Simulation summary

* bare TiN(100), tricarbonyl(trimethylenemethane)ruthenium adsorbed on a full inhibitor layer of 3-hexyne (bound by hexyne → C6H9* + ½ H2; 2.8 per nm²), 1.78 nm² cell: r²SCAN+rVV10 (remark: not checked against measurements; its electronic state is in doubt) molecular adsorption energy (negative if bound) -0.59 eV
* methylated amorphous SiO2 (a model of SiOCH), with 2.8 Si-CH3 and 1.4 OH per nm², carrying the product of O-H* + Mo(NtBu)2(NMe2)2 → O-Mo(NtBu)2(NMe2)* + HNMe2, H2 adsorbed, 1.45 nm² cell: r²SCAN+rVV10 (remark: not checked against measurements; one patch of a glass that a learned potential made; the reference surface relaxed to a lower form; the slab may have a lower form) molecular adsorption energy (negative if bound) -0.07 eV
* clean Ru(0001), tetrakis(tert-butoxo)hafnium adsorbed on a full inhibitor layer of acetic acid (bound by AcOH → C2H3O2* + ½ H2; 7.6 per nm²), surface cell area 1.57 nm²: r²SCAN+rVV10 (remark: not checked against measurements) molecular adsorption energy (negative if bound) -0.75 eV
* amorphous Si$_3$N$_4$ with surface densities of 4.3 NH$_2$ and 4.3 NH per nm², H2 adsorbed on a full inhibitor layer of butanoic acid (bound by nPrCOOH + NH2* → C4H7O2* + NH3; 4.3 per nm²), surface cell area 1.16 nm²: optB88-vdW//r²SCAN+rVV10 (remark: r2SCAN+rVV10 missed its lab check on layers' densities and losses; one patch of a glass that a learned potential made; the slab has a lower form) molecular adsorption energy (negative if bound) -0.12 eV
* clean W(110), bis(ethylbenzene)molybdenum adsorbed on a full inhibitor layer of butanethiol (bound by BuSH → C4H9* + S* + ½ H2; 2.7 per nm²), surface cell area 1.48 nm²: optB88-vdW//r²SCAN+rVV10 (remark: not checked against measurements; a structure isn't fully relaxed) molecular adsorption energy (negative if bound) -1.16 eV
* clean Mo(110), H2 adsorbed on a full inhibitor layer of ethanol (bound by EtOH → C2H5O* + ½ H2; 5.9 per nm²), surface cell area 1.54 nm²: RPBE//r²SCAN+rVV10 (remark: r2SCAN+rVV10 missed its lab check on layers' densities and losses; the reference surface relaxed to a lower form) molecular adsorption energy (negative if bound) 0.03 eV
* bare Cu(111), MoCl5 adsorbed on a full inhibitor layer of acetylacetone (enol) (bound by Hacac → C5H7O2* + ½ H2; 2.7 per nm²), less one molecule per cell,, 1.48 nm² cell: optB88-vdW//r²SCAN+rVV10 (remark: not checked against measurements) molecular adsorption energy (negative if bound) -3.20 eV
* amorphous Al2O3 with 7.2 OH per nm², Mo(CO)6 adsorbed on a full inhibitor layer of butanoic acid (bound by nPrCOOH + OH* → C4H7O2* + H2O; 4.5 per nm²), less one molecule per cell,, 1.11 nm² cell: HSE06-D3(BJ)//r²SCAN+rVV10 (remark: not checked against measurements; one patch of a glass that a learned potential made; the reference layer relaxed to a lower form; the slab has a lower form) molecular adsorption energy (negative if bound) -0.88 eV